Computed values

compound & system & theory & remark & result \\
\hline
polar orthorhombic (Pca21) ZrO$_2$ with N on 3.12% of the anion sites and Cl on 3.12% of the anion sites & stress-free, Zr32O60N2Cl2 cell & HSE06 on r2SCAN+rVV10 geometries & not checked against measurements & calculated bandgap energy (counting any defect levels) 4.90 eV \\
polar orthorhombic (Pca21) HfO2 with Al on 6.25% of the cation sites and Nb on 6.25% of the cation sites & (001) film at -2% biaxial strain, one quasi-random Hf28Al2Nb2O64 cell, lowest unconstrained path found for polarization reversal in 32 formula units & HSE06 on r2SCAN+rVV10 geometries & - & calculated bandgap energy (at the transition state) 4.69 eV \\
HfO$_2$ (polar orthorhombic, No. 29) doped with La and V on 6.25% and 6.25% of the cation sites respectively & stress-free, one quasi-random Hf28La2V2O64 cell, lowest unconstrained path found for polarization reversal in 32 formula units & HSE06 on r2SCAN+rVV10 geometries & - & calculated bandgap energy (at the transition state) 3.58 eV \\
rock salt AlN with Be on 25% of the cation sites and Ge on 25% of the cation sites & stress-free, one quasi-random Al24Be12Ge12N48 cell & r2SCAN+rVV10 & the same calculation in HSE06 missed its lab check & calculated bandgap energy (counting any defect levels) 2.56 eV \\